Crystal	Space group	Case	Theory	Result
YMnFeGe2	I-4m2	-	PBEsol	unit cell dimension a 3.888 Å; lattice parameter c 10.47 Å; mass density 7.237 g/cc; average nearest-neighbor distance 2.496 Å; smallest first-neighbour distance of iron 2.363 Å; maximum distance from Fe to its first-shell neighbors 2.363 Å
Rh2Ni3	Immm	-	PET-OMat-S (machine-learned potential)	wavenumber of the lowest-lying optical phonon at the Brillouin zone centre (negative if imaginary) 104.5 cm^-1
Mg3IrO6	R-3	-	MACE-MPA-0 (machine-learned potential)	single-crystal elastic constant C44 48.69 GPa; Poisson's ratio (Hill) 0.316; vL (polycrystal) 5.780 km s⁻¹; polycrystalline transverse sound velocity 2.999 km s⁻¹; Debye temperature (elastic) 446.2 K
Cs3KRb2Se6	Imm2	-	SevenNet-l3i5 (machine-learned potential)	bulk modulus 8 GPa
Au3CoIn2	P3m1	-	PET-OMat-S (machine-learned potential)	mean atomic volume 18.9 Å³ per atom
C2H6Cd	P21/c	-	PET-OMAD-S+D3(BJ) (machine-learned potential)	wavenumber of the lowest-lying optical phonon at the Brillouin zone centre (negative if imaginary) 34.99 cm^-1
Nb2VW	P4/mmm	-	HSE12s	computed band gap Eg 0.00 eV
TiTe3Se	Ama2	lattice fixed to that of HfTe3Se	SevenNet-l3i5 (machine-learned potential)	bulk modulus 12 GPa